optB88-vdW predicts that the (10-11) surface of Ta10Ge7 (P-31m) (8.4 Å film) has a D(E) averaged from about 0.2 eV below to about 0.2 eV above E$_{F}$ of 0.526 states/eV per atom.
r2SCAN gives the (100) surface plane of Ga$_{3}$ZnY$_{4}$ (Imm2) (6.0 Å film) a D(E) averaged from about 0.2 eV below to about 0.2 eV above E$_{F}$ of 0.992 states/eV per atom.
r2SCAN+rVV10 predicts that the (010) surface plane of Au$_{2}$NiLa$_{2}$ (C2/m) (8.0 Å film) has a D(E) averaged from about 0.2 eV below to about 0.2 eV above E$_{F}$ of 0.649 states/eV per atom.
HSEsol+SOC predicts that the (11-20) surface of MgScAu2Si2 (P-6m2) (8.4 Å film) has a D(E) averaged from about 0.2 eV below to about 0.2 eV above E$_{F}$ of 0.316 states/eV per atom.
PBEsol predicts that GaFeMnMo (F-43m) has a D(E) averaged from about 0.2 eV below to about 0.2 eV above E$_{F}$ of 0.324 states/eV per atom, a Fermi velocity averaged over the Fermi surface of 2.615 10⁵ m/s, an isotropic shear modulus μ (Hill approximation) of 115.9 GPa, an E$_{VRH}$ of 302.2 GPa, a C11 of 393.3 GPa and a C12 of 189.1 GPa.
r2SCAN+rVV10 predicts that the (001) surface plane of Co$_{2}$Sc$_{5}$ (C2/c) (9.5 Å film) has a D(E) averaged from about 0.2 eV below to about 0.2 eV above E$_{F}$ of 0.962 states/eV per atom.
HSE06 predicts that the (100) surface of Sr2PbGe2 (Cmmm) (4.0 Å film) (remark: doubtful) has a D(E) averaged from about 0.2 eV below to about 0.2 eV above E$_{F}$ of 0.668 states/eV per atom.
PBEsol predicts that PtRh (I4$_{1}$/amd) has a D(E) averaged from about 0.2 eV below to about 0.2 eV above E$_{F}$ of 1.682 states/eV per atom and a Fermi velocity averaged over the Fermi surface of 3.854 10⁵ m/s.
r2SCAN predicts that the (100) surface of NiAsS (Pca21) (8.4 Å film) has a D(E) averaged from about 0.2 eV below to about 0.2 eV above E$_{F}$ of 0.450 states/eV per atom.
PBEsol gives the (001) surface of Nb3N (Pnma) (8.1 Å film) a D(E) averaged from about 0.2 eV below to about 0.2 eV above E$_{F}$ of 0.809 states/eV per atom.
LDA gives CaCu2Al2 (I4/mmm) (remark: doubtful) a D(E) averaged from about 0.2 eV below to about 0.2 eV above E$_{F}$ of 0.458 states/eV per atom.
HSE06 predicts that SnNi$_{2}$Pu$_{2}$ (P4/mbm) (remark: not the ground state) has a D(E) averaged from about 0.2 eV below to about 0.2 eV above E$_{F}$ of 0.486 states/eV per atom, a near-E$_{F}$ spin polarization of 33.50 % and a largest local magnetic moment (spin contribution) of 4.702 μB.
TASK predicts that the (100) surface of ZrTaAg (P4/nmm) (5.1 Å film) has a D(E) averaged from about 0.2 eV below to about 0.2 eV above E$_{F}$ of 0.906 states/eV per atom.
PBEsol gives the (11-20) surface of ScAuSi (P-6m2) (4.2 Å film) a D(E) averaged from about 0.2 eV below to about 0.2 eV above E$_{F}$ of 0.822 states/eV per atom.
LDA gives ZnBa$_{2}$ (I4/mcm) a D(E) averaged from about 0.2 eV below to about 0.2 eV above E$_{F}$ of 0.987 states/eV per atom.
PBEsol gives Pd$_{3}$Te$_{2}$ (R32) a D(E) averaged from about 0.2 eV below to about 0.2 eV above E$_{F}$ of 0.325 states/eV per atom.
r2SCAN+SOC gives the (110) surface plane of CuPt$_{2}$Ti (P4/mmm) (11.4 Å film) a D(E) averaged from about 0.2 eV below to about 0.2 eV above E$_{F}$ of 0.359 states/eV per atom.
vdW-DF-cx gives the (010) surface plane of CoNbP (Pnma) (3.6 Å film) a D(E) averaged from about 0.2 eV below to about 0.2 eV above E$_{F}$ of 0.811 states/eV per atom.
HSE06 predicts that AlRh$_{5}$ (Cmmm) has a D(E) averaged from about 0.2 eV below to about 0.2 eV above E$_{F}$ of 0.735 states/eV per atom.
r2SCAN gives Ag$_{6}$Au$_{2}$Mn (C2/m) a D(E) averaged from about 0.2 eV below to about 0.2 eV above E$_{F}$ of 0.299 states/eV per atom, a near-E$_{F}$ spin polarization of -14.54 % and a largest local magnetic moment (spin contribution) of 4.411 μB.
HSE06 predicts that the (100) surface plane of SnPd$_{6}$Te$_{2}$ (I4mm) (4.0 Å film) has a D(E) averaged from about 0.2 eV below to about 0.2 eV above E$_{F}$ of 0.354 states/eV per atom.
LDA gives the (110) surface plane of NiTiHf$_{2}$ (P4/mmm) (6.6 Å film) a D(E) averaged from about 0.2 eV below to about 0.2 eV above E$_{F}$ of 1.394 states/eV per atom.
r2SCAN gives the (100) surface plane of Ni$_{5}$Pd$_{2}$Fe (I4/mmm) (5.5 Å film) a D(E) averaged from about 0.2 eV below to about 0.2 eV above E$_{F}$ of 0.926 states/eV per atom, a near-E$_{F}$ spin polarization of -66.16 % and a largest local magnetic moment (spin contribution) of 3.294 μB.
r2SCAN predicts that the (100) surface of Ti2VSi2Ge (Cmmm) (10.6 Å film) has a D(E) averaged from about 0.2 eV below to about 0.2 eV above E$_{F}$ of 0.592 states/eV per atom.